DFT results

At the scalar-relativistic Hartree-Fock level, the isolated neutral Kr–Ba diatomic system (lowest-lying state found, central collision (b = 0), energy in the centre-of-mass frame) (remark: not checked against measurements) shows a distance of closest approach at 1 eV of 2.868 Å, a distance of closest approach at 3 eV of 2.456 Å, a distance of closest approach at 10 eV of 2.049 Å, a distance of closest approach at 30 eV of 1.684 Å, a distance of closest approach at 100 eV of 1.293 Å and a distance of closest approach at 300 eV of 0.972 Å. At the scalar-relativistic ωB97M-V level, the isolated neutral Sr–Cd diatomic system (lowest-lying state found, central collision (b = 0), energy in the centre-of-mass frame) (remark: not checked against measurements) shows a distance of closest approach at 1 eV of 2.759 Å, a distance of closest approach at 3 eV of 2.357 Å, a distance of closest approach at 10 eV of 1.874 Å, a distance of closest approach at 30 eV of 1.512 Å, a distance of closest approach at 100 eV of 1.182 Å and a distance of closest approach at 300 eV of 0.926 Å. According to scalar-relativistic ωB97M-V, the isolated neutral Al–Ga diatomic system (lowest-lying state found, central collision (b = 0), energy in the centre-of-mass frame) (remark: not checked against measurements) has a distance of closest approach at 1000 eV of 0.4616 Å and a distance of closest approach at 3000 eV of 0.3071 Å. At the scalar-relativistic ωB97M-V level, the isolated neutral Mo–I diatomic system (lowest-lying state found, central collision (b = 0), energy in the centre-of-mass frame) (remark: not checked against measurements) shows a distance of closest approach at 1 eV of 2.053 Å, a distance of closest approach at 3 eV of 1.965 Å, a distance of closest approach at 10 eV of 1.784 Å, a distance of closest approach at 30 eV of 1.547 Å, a distance of closest approach at 100 eV of 1.249 Å and a distance of closest approach at 300 eV of 0.972 Å. According to scalar-relativistic Hartree-Fock, an isolated pair of neutral Y and Ir atoms (lowest electronic state found, head-on collision, by centre-of-mass energy) (remark: not checked against measurements) has a distance of closest approach at 300 eV of 0.949 Å, a distance of closest approach at 1000 eV of 0.712 Å and a distance of closest approach at 3000 eV of 0.522 Å. At the scalar-relativistic ωB97M-V level, the isolated neutral Nb–Pd diatomic system (lowest-lying state found, central collision (b = 0), energy in the centre-of-mass frame) (remark: not checked against measurements) shows a distance of closest approach at 1000 eV of 0.684 Å and a distance of closest approach at 3000 eV of 0.4843 Å. At the scalar-relativistic MP2 level, the isolated neutral P–Br diatomic system (lowest-lying state found, central collision (b = 0), energy in the centre-of-mass frame) (remark: not checked against measurements) shows a distance of closest approach at 1 eV of 1.700 Å, a distance of closest approach at 3 eV of 1.629 Å, a distance of closest approach at 10 eV of 1.479 Å, a distance of closest approach at 30 eV of 1.277 Å, a distance of closest approach at 100 eV of 1.000 Å and a distance of closest approach at 300 eV of 0.736 Å. At the scalar-relativistic Hartree-Fock level, an isolated pair of neutral Mn and Te atoms (lowest electronic state found, head-on collision, by centre-of-mass energy) (remark: not checked against measurements) shows a distance of closest approach at 1000 eV of 0.618 Å and a distance of closest approach at 3000 eV of 0.4408 Å.